Computed values

r²SCAN gives γ′-tetranickel nitride (remark: the magnetic order is undecided) a largest site-resolved magnetic moment of 1.00 Bohr magnetons, a μ_0M of 0.19 T, an absolute spin polarisation at the Fermi level of 42 % and an energy gain of the FM state over the most stable alternative spin configuration of -21 meV per magnetic atom.
r²SCAN gives Zr36ReAl17C18 (space group No. 38) (remark: the magnetic order is undecided) a largest site-resolved magnetic moment of 0.06 Bohr magnetons, a μ_0M of 0.01 T and an absolute spin polarisation at the Fermi level of 4 %.